Q: What does PBEsol+DMFT at 600 K, paramagnetic give for rhombohedral CuFeF6 (space group R-3, no. 148) (double counting: following, kelvin: 600)?
A: The paramagnet's gap by DMFT is 4.5 eV, the paramagnet's largest lasting local moment along one axis by DMFT is 4.8 μB and the largest instantaneous local moment along one axis by DMFT is 4.79 μB.

Q: What does DFT-r2SCAN give for monoclinic Li5FeN3 (space group C2/m, no. 12)?
A: The density is 2.72 g/cm³, the energy above competing phases is 8 meV/atom and the cohesive energy is 3.51 eV/atom.